Simulation summary

| Compound | Symmetry | System | Method | Remark | Result |
|---|---|---|---|---|---|
| Co2FeSi | Fm-3m | Li substituting for Si, 1 in 8 | AM05 | doubtful: it includes the strain energy of another functional's geometry | ΔE_sub 1.36 eV |
| ZnCdHg₄S₂Se₄ | Cm, no. 8 | - | r²SCAN | - | V/N 27.0 Å^3/atom |
| Pb₂CdSeTe₂(010) slab | Imm2, no. 44 | film thickness 9.3 Å | r²SCAN+SOC | - | EA 4.02 eV |
| BaMgAu2Al2 | P-3m1 | (11-20) surface, 6.7 Å film | r²SCAN+D4 | - | γ_surf 1.01 J m-2 |